First-principles data

Compound, System, Theory, Remark, Smallest-magnitude principal value of the ¹³C hyperfine tensor [MHz], Principal ¹³C hyperfine coupling constant of intermediate magnitude [MHz], Largest-magnitude principal value of the ¹³C hyperfine tensor [MHz], Core-polarization correction to the ¹³C Fermi-contact hyperfine coupling [MHz]
4H-SiC, "Co replacing Si (CoSi), 4H polytype, charge -1, spin 2, on the hexagonal site of Si, about Cs symmetry, nucleus: C with 4 Si at 1.87 to 1.89 Å, 4.75 Å from the atom with the most spin, mean of 4 alike", hybrid DFT (HSE06), the ground state is unsure, 1.15, 1.19, 3.07, -0.50